Crystal  Space group  System  Theory  Remark  Work function [eV]
InSn  Pmmn  (001) surface, 20.1 Å film  r2SCAN+SOC  doubtful  4.13
HfTi₂Al₂(100) slab  P4/mbm  3.7 Å thick film  HSE06  -  4.06
VRu2Zn  Fm-3m  (110) surface, 8.4 Å film  PBEsol  -  4.85
Sc₂RuCo(110) slab  P4/mmm  11.1 Å thick film  r2SCAN  -  3.95
W2IrRh  I4/mmm  (100) surface, 9.7 Å film  r2SCAN  -  4.64
MgZr₂Au₃  -  (101)-oriented slab, ~12 Å slab cut parallel to {301} of the tetragonal parent structure, with Cu occupying the outermost Au sites  r2SCAN  -  3.91
TaCu₅(110) slab  P4/mmm  7.7 Å thick film  r2SCAN+D3(BJ)-ATM+SOC  -  4.53
LuAu₄(100) slab  I4/m  9.9 Å thick film  BLYP  -  4.05